Computed values

low-density amorphous InGaZnO4 (4.75 g/cm³), O atom (bonded to 2 In, 1 Ga and 1 Zn; 3.20 Å from the defect) at an O vacancy (charge +2; the missing O was bonded to 2 In and 1 Ga; nearest metals Ga at 1.7 Å, In at 2.5 Å, In at 2.7 Å, Zn at 3.1 Å and In at 3.4 Å) by r2SCAN (remark: such values missed their lab check; a learned potential made the glass) -> ¹⁷O quadrupole coupling C_Q (eQV_zz/h) -2.06 MHz, EFG asymmetry parameter η 0.58